First-principles data

compound	symmetry	system	theory	remark	ΔE_sub [eV]
hexagonal barium nickelate	P6_3mc, hexagonal	point defect Cd_Ni, 1 out of 6	SCAN+rVV10	doubtful: it includes the strain energy of another functional's geometry	4.0
monoclinic Co4IrRu2Ti	C2/m, monoclinic	point defect Fe_Co (site 1 of 3), 1 out of 16	DFT (r2SCAN)	doubtful: the cells may be in different spin or electronic states, so their differences needn't come from the stated change	-3.2